Calculated properties

single Fe atom inserted into an amorphous SiCN:H network with 39 at.% H, q = +2, ensemble mean over amorphous models, lowest-energy site in each by DFT (r2SCAN) (remark: the glass is a bond-switching model) => Bader charge of Fe 1.20 e, net spin moment 4 μB
thermal ALD of tungsten films on W(110) from WOCl₄, with CO as the second reactant, doses: 10 Pa for 2 s then 100 Pa for 10 s, with 5 s purges by a mean-field microkinetic model on optB88-vdW//rev-vdW-DF2 (worse than guessing on published processes) (remark: this model missed its lab check; no growth of W; that may be false, as this functional puts deposition too far uphill) => net W growth per cycle (100 °C) 0.00 atoms/nm²
Ge dangling bond bonded to two Si atoms and one Ge atom near the interface between SiO₂ and fully relaxed Si₀.₇₅Ge₀.₂₅(001), 0.9 Å into the Si0.75Ge0.25 from interface 1, total charge 0, reaction: Ge• + HF → Ge-F + H by hybrid DFT (HSE06) (remark: one path at one site in one model; the released atom ends up bonded, not free; the products have a lower arrangement; not checked against measurements) => energy of the final state relative to the neutral dangling bond alone and HF in the gas 0.50 eV
clean (111) surface of platinum, Cl atom (bonded to 3 Pt of the surface) of the adsorbed product of the step SiCl4 → SiCl3* + Cl*, θ = 0.94 nm⁻² by r2SCAN ΔSCF on r2SCAN+rVV10 geometries (remark: not checked against measurements; the program warned about the relaxation's electronic state; the product may have lower forms) => core-level Cl 2p3/2 binding-energy shift (relative to Cl bonded to Si in gaseous SiCl4, after adding the adsorbate-free surface's work function) -2.51 eV, initial-state part of the Cl 2p3/2 shift (relative to Cl bonded to Si in gaseous SiCl4, after adding the adsorbate-free surface's work function) 1.30 eV, final-state (screening) part of the Cl 2p3/2 shift (relative to Cl bonded to Si in gaseous SiCl4, after adding the adsorbate-free surface's work function) -3.81 eV
GaF3(01-12) with one added GaF3 unit, reaction Ga(NH3)* + 3 F* → GaF3(NH3)(g) at the added Ga atom (originally bonded to 6 F), 2.01 nm² cell by rev-vdW-DF2//r2SCAN+rVV10 (remark: not checked against measurements) => desorption energy of the etch product 2.47 eV
EtSH adsorbed on hydroxylated tetragonal SrTiO3(001), SrO-ended, with 3.3 OH that bridge two Sr and 3.3 lattice OH per nm², coverage 0.83 × 10¹⁴ cm⁻², molecular state by rev-vdW-DF2//r2SCAN+rVV10 (remark: not checked against measurements; the real surface's reconstruction is left out; the surface is metastable, as it has a lower form; at best metastable, as a reacted form is lower in r2SCAN+rVV10) => adsorption energy (negative if bound) -0.70 eV
zircon-type HfSiO₄, Mg incorporated on the Si sublattice, chemical potentials referenced to the elemental phases by r2SCAN with HSE06 band edges (remark: not converged with the cell's size; not checked against measurements) => formation energy with Fermi level in mid gap 3.26 eV, most stable charge with Fermi level in mid gap -2 e
θ_O = 0.5 ML on Mo(110), threefold hollow sites, (2×1), band of the up-and-down vibration of H bonded to three Mo (mixed with the in-plane vibration of H bonded to three Mo; one mode per cell) at the reacting site after the step NH3 → NH2* + H* (NH3 dissociates at a bond to H), 1.1 nm² supercell by r2SCAN+rVV10 (remark: not checked against measurements; the product may have lower forms) => infrared intensity (per cell, field normal to the surface) 1.6 km/mol
Si0.5Ge0.5(100)-(2×1), with one F on each dimer atom, etch step F2(g) → F (on a further Ge and a further Ge) + F (on the site's own Ge), with the surface's Ge-Ge parted (the first reaction of F2 near the Ge-Si back bond of (*Ge)(*Si)GeF2; once the site has reacted with 1 F2), at a site with one Ge that starts bonded to F at 1.72, F at 1.78, Si at 2.40 and Ge at 2.43 Å, 1.22 nm² cell by rev-vdW-DF2//r2SCAN+rVV10 (remark: not checked against measurements; one random arrangement of the alloy) => adsorption energy before reaction (negative if bound) -0.06 eV, reaction energy (from the separated reactants to the product) -4.71 eV
gaseous GeF3Br, name: bromotrifluorogermane by G0W0@ωB97X-D3(BJ)//ωB97X-D3(BJ) => binding energy of occupied level 1 (counted from the highest, with levels of like energy grouped) 12.5 eV, binding energy of occupied level 2 (counted from the highest, with levels of like energy grouped) 14.4 eV, binding energy of occupied level 3 (counted from the highest, with levels of like energy grouped) 15.8 eV, binding energy of occupied level 4 (counted from the highest, with levels of like energy grouped) 16.2 eV, binding energy of occupied level 5 (counted from the highest, with levels of like energy grouped) 17.1 eV, binding energy of occupied level 6 (counted from the highest, with levels of like energy grouped) 17.7 eV
Al(CH₃)₂* → Al(CH₃)* + CH₃* on Co(0001) by r2SCAN+rVV10//rev-vdW-DF2 (remark: this method puts whole depositions too far uphill) => reaction energy (each species adsorbed separately) -0.53 eV
monoclinic (P21/c) Hf₀.₅Zr₀.₅O₂ with N on 3.12% of the anion sites and F on 3.12% of the anion sites, stress-free, Hf₁₆Zr₁₆O₆₀N₂F₂ SQS supercell, one configuration by hybrid DFT (HSE06) (remark: not checked against measurements) => mean optical permittivity 4.42
H interstitial near the interfaces of Hf₀.₅Zr₀.₅O₂ on SiO₂ on Si(001), first SiO₂/Hf₀.₅Zr₀.₅O₂ interface (no. 2), 2.3 Å into the amorphous Hf₀.₅Zr₀.₅O₂, 1 O bonding in the +1 charge state, 2 Hf bonding in the -1 charge state by hybrid DFT (HSE06) (remark: one site in one model; one charge is only metastable; the glass itself may hold the carrier; includes a wider rearrangement of the stack; the H stays a proton, with its electrons on the stack's own atoms; not converged with the cell's size; this method missed its lab check) => transition level above valence band of Si (+1/0) 1.83 eV, transition level below conduction band of Si (+1/0) -0.70 eV, transition level above valence band of amorphous SiO2 (+1/0) 5.30 eV, transition level below conduction band of amorphous SiO2 (+1/0) 2.17 eV, transition level above valence band of amorphous Hf0.5Zr0.5O2 (+1/0) 4.97 eV, transition level below conduction band of amorphous Hf0.5Zr0.5O2 (+1/0) 0.34 eV
the gas-phase ligand exchange Ti(N(CH3)2)3Cp + SiH2Cl2 → Ti(N(CH3)2)2CpCl + SiH2ClN(CH3)2 by transition-state theory with Eckart tunneling on ωB97M-V//ωB97X-D3(BJ) (remark: not checked against measurements) => log10 of the reaction probability per collision (100 °C, high-pressure limit) -11.7, log10 of the reaction probability per collision (200 °C, high-pressure limit) -11.0, log10 of the reaction probability per collision (300 °C, high-pressure limit) -10.5, log10 of the reaction probability per collision (400 °C, high-pressure limit) -10.1
4H-SiC, F in an interstitial position neighboring Sc incorporated on the Si sublattice, 4H phase, charge state 0, on the C site coordinated by 4 Si at 1.89 Å and the Si site coordinated by 4 C at 1.88 to 1.89 Å by DFT (r2SCAN) => Bader charge of Si (mean over 2 atoms 3.3 Å from the defect's centre) 2.69 e, Bader charge of C (mean over 2 atoms 3.5 Å from the defect's centre) -2.71 e, Bader charge of C (mean over 2 atoms 4.8 Å from the defect's centre) -2.73 e, Bader charge of Si (one atom 5.1 Å from the defect's centre) 2.73 e
amorphous In-Ga-Zn-O (In:Ga:Zn = 4:1:1), In atom (bonded to 4 O and 1 H; to 6 O without the defect; 2.22 Å from the defect) at an O vacancy holding two H (charge 0; as two H on metals; the missing O was bonded to 4 In; nearest metals In at 2.1 Å, In at 2.2 Å, In at 2.3 Å, In at 2.4 Å and Ga at 3.2 Å) by HSE06 on r2SCAN geometries (remark: such values missed their lab check, which had only other elements; a learned potential made the glass) => quadrupole coupling C_Q of ¹¹⁵In -254 MHz
zinc-blende GaAs (F-43m), Pt on Ga's site, charge 0, spin 3/2, about Td symmetry by r2SCAN on HSE06 geometries (remark: the ground state is unsure) => net spin on all the As atoms 1.60 electrons, net spin on all the Ga atoms 0.47 electrons, net spin on all the Pt atoms 0.94 electrons
tetragonal WSi₂ (I4/mmm), P diffusing interstitially, phosphorus substitutes for and ejects a lattice silicon atom during migration, along [001], where diffusion is fastest by RPBE + harmonic transition-state theory on rescaled r2SCAN geometries and vibrations (remark: not checked against measurements; most of the impurity would be trapped at vacancies, so a measured diffusivity would be lower; reaching this path from the most stable site may cost more) => log10 of the diffusivity in m²/s (100 °C) -19.1, log10 of the diffusivity in m²/s (400 °C) -13.3, log10 of the diffusivity in m²/s (800 °C) -10.5, activation energy of diffusion (Arrhenius slope at 400 °C) 0.97 eV, log10 of the diffusion prefactor D0 in m²/s (400 °C) -6.0
gaseous InCpCl2, name: dichloro(cyclopentadienyl)indium by binary-encounter-Bethe (BEB) theory on G0W0 levels//ωB97X-D3(BJ) (remark: not checked against measurements) => total electron-impact ionization cross section at 10 eV 0.238 Å², total electron-impact ionization cross section at 12 eV 1.09 Å², total electron-impact ionization cross section at 15 eV 3.90 Å², total electron-impact ionization cross section at 20 eV 8.93 Å², total electron-impact ionization cross section at 30 eV 15.9 Å², total electron-impact ionization cross section at 50 eV 21.5 Å²
amorphous GaZnO_x (Ga/Zn = 5/1), Zn atom (bonded to 4 O; 3.31 Å from the defect) at interstitial H (charge +1; as a hydroxyl; nearest metals Ga at 2.4 Å, Ga at 2.5 Å, Ga at 2.9 Å, Ga at 3.1 Å and Zn at 3.3 Å) by DFT (r2SCAN) (remark: not checked against measurements; a learned potential made the glass; without the cell's charged background, about 0.2 eV higher per unit of positive charge; with the core hole its sign may differ) => initial-state Zn 1s binding-energy shift (relative to its element's mean in the defect-free film) 0.28 eV, initial-state Zn 1s binding-energy shift (relative to the same atom without the defect) 0.14 eV
wet-etch step in which OH⁻ breaks the Si-O bond of Si(OH)₃-OH in water, +1 explicit H2O, [etchant] = 1 M, associative route by ωB97M-V/C-PCM//B3LYP-D4 (remark: this method missed its lab check; with so few waters the separated reactants lie too high, so the etchant seems too reactive) => Gibbs energy of the reactant complex relative to the separated reactants (25 °C) -38.1 kJ/mol, Gibbs energy of the first transition state relative to the separated reactants (Si-O forms and H transfer, 25 °C) 4.4 kJ/mol, Gibbs energy of the intermediate relative to the separated reactants (adduct, 25 °C) -24.8 kJ/mol, Gibbs energy of the second transition state relative to the separated reactants (Si-O breaks and H transfer, 25 °C) 4.1 kJ/mol, Gibbs energy of the product complex relative to the separated reactants (25 °C) -37.0 kJ/mol
amorphous In-Ga oxide (In:Ga = 1:5), O atom (bonded to 1 In and 2 Ga; 2.85 Å from the defect) at interstitial H (charge -1; as a hydroxyl; nearest metals Ga at 2.5 Å, Ga at 2.6 Å, Ga at 2.8 Å, Ga at 3.0 Å and Ga at 3.2 Å) by LAK on r2SCAN geometries (remark: such values missed their lab check; a learned potential made the glass; metals trap two of the electrons, and in HSE06 such forms are almost never as stable as charge +1; includes a lasting rearrangement of the glass) => quadrupole coupling C_Q of ¹⁷O 4.76 MHz
hexagonal La₂O₃ (P3̄m1), O-site vacancy neighboring Ge incorporated on the La sublattice, charge -1, on the O site with 4 La at 2.37 to 2.45 Å, atom: O with 3 La at 2.29 to 2.33 Å, 3.3 Å from the defect by DFT (r2SCAN) => Bader charge of O (ground state) -1.34 e, change in the Bader charge of O (from the perfect crystal) 0.03 e
a free-standing (110) film of 6 cation layers cut from rutile (P42/mnm) TiO2, 2×1 cell, bare, doped with 1 Al for Ti and 1 F for O per 38 Å² cell, dopants in the outermost cation layer by r2SCAN+rVV10 (remark: not checked against measurements) => mean change on doping in the bond vectors of cation layer 1 (counted from the face near the dopants) 0.14 Å, mean change on doping in the bond vectors of cation layer 2 (counted from the face near the dopants) 0.08 Å, mean change on doping in the bond vectors of cation layer 3 (counted from the face near the dopants) 0.04 Å, mean change on doping in the bond vectors of cation layer 4 (counted from the face near the dopants) 0.02 Å, mean change on doping in the bond vectors of cation layer 5 (counted from the face near the dopants) 0.01 Å, mean change on doping in the bond vectors of cation layer 6 (counted from the face near the dopants) 0.00 Å